## a shorted capacitor of wurtzite Al0.86B0.14N (0001) between W-ended WN(0001) electrodes, 8 cation planes thick, ordered alloy with zigzag chains of the rarer cation, NiAs-type WN strained to fit the film, single domain
r²SCAN+rVV10 results
remark: the same calculation in HSE06 missed its lab check; the electrode is strained by up to 5.5%; an interface reacted
φBn at the interface where P points from the electrode into the film: 2.23 eV
electron injection barrier at the electrode to which the polarization points: 2.51 eV
hole injection barrier at the electrode from which the polarization points away: 2.89 eV
p-type Schottky barrier with polarisation pointing towards the interface: 2.60 eV

## an O vacancy holding one H in amorphous In-Sn-Zn oxide (In:Sn:Zn = 3:1:2), mean over sites
HSE06 + transition-state theory with r²SCAN prefactors results
remark: a learned potential made the glass; not checked against measurements; only 6 of 12 sites gave a value; in r2SCAN it would probably ionise first at some sites
log10 rate constant (s⁻¹) at 100 °C for M–H → M′–H transfer over the lowest barrier, q = +1: -4.1
log10 rate constant (s⁻¹) at 250 °C for M–H → M′–H transfer over the lowest barrier, q = +1: 0.8
log10 rate constant (s⁻¹) at 400 °C for M–H → M′–H transfer over the lowest barrier, q = +1: 3.6

## TiN (space group Fm-3m), ordered alloy with Cu on 1 of 8 Ti sites, neutral Ti7CuN8 cell of symmetry R3m, in tension along [100], other stresses relaxed
r²SCAN results
remark: the cell distorts with no load, and only one orientation of that was followed
transverse strain ε_[011] under an applied tensile strain of 1%: -0.3 %
transverse strain ε_[011] under an applied tensile strain of 2.5%: -0.6 %
transverse strain ε_[011] under an applied tensile strain of 5%: -1.1 %
transverse strain ε_[011] under an applied tensile strain of 6.2%: -1.4 %
transverse strain ε_[011] under an applied tensile strain of 7.5%: -1.6 %
transverse strain ε_[011] under an applied tensile strain of 8.8%: -1.8 %

## ZrSi₂ (space group Cmcm, No. 63), Pᵢ center, stablest site, P sits on Si site and the ousted Si moves off-lattice, P surrounded by 3 Si and 4 Zr atoms, host Si shifted off lattice sites
r²SCAN results
remark: rough, from a coarse k-mesh
relaxation volume: 15.3 Å3

## In-Zn-O in the amorphous phase (In:Zn at. ratio 2:1), O atom (bonded to 2 In and 1 Zn; to 2 In and 2 Zn without the defect; 3.01 Å from the defect) at an O vacancy (charge 0; the missing O was bonded to 3 In; nearest metals In at 1.3 Å, In at 1.7 Å, In at 3.4 Å, Zn at 3.5 Å and In at 3.5 Å)
LAK on r²SCAN geometries results
remark: such values missed their lab check; a learned potential made the glass; the structure isn't a minimum in HSE06; it may ionize in a larger cell; includes a lasting rearrangement of the glass
nuclear quadrupole coupling constant C_Q of ¹⁷O: 3.32 MHz

## N on O's site in amorphous Ga-Zn oxide (Ga:Zn = 2:1), at an O site originally bonded to Ga at 1.82 Å, Ga at 1.95 Å, Zn at 1.98 Å, Fermi level at the conduction band minimum, against ½N2 and ½O2
HSE06 (relaxed in HSE06) results
remark: a learned potential made the glass; not checked against measurements, and a related check on crystals missed; one site in one model
formation energy of the defect in the +1 charge state: 5.32 eV
formation energy of the defect in the 0 charge state: 4.31 eV
formation energy of the defect in the -1 charge state: 3.52 eV

## 2×2 In adatom structure of clean InN(0001), reaction C3H8(g) → CH(CH3)2* + H* (dissociative adsorption; CH(CH3)2 goes to the In adatom and H to the In rest atom) at an adatom and the nearest rest atom (bare In and bare In), 1.30 nm² simulation cell
RPBE//r²SCAN+rVV10 results
remark: not checked against measurements; its electronic state is in doubt; the path was followed in a higher electronic state; the surface has already gained unpaired spins
reactant adsorption energy (negative if bound): 0.24 eV

## amorphous Hf₂Si₂O₅N₂ network, reaction Hf-O + H2 → Hf-H + H-O of one molecule with one Hf-O bond, at one 2.11 Å bond picked as typical, with the attacked Hf bonded to 4 O and 2 N, and the leaving O to 1 Si and 2 Hf at angles of 97° and 100° to the bond, before the molecule comes
r²SCAN+rVV10 results
remark: a learned potential made the glass
partial charge of the attacked hafnium from Bader analysis: 2.53 e
Bader charge of the leaving oxygen: -1.47 e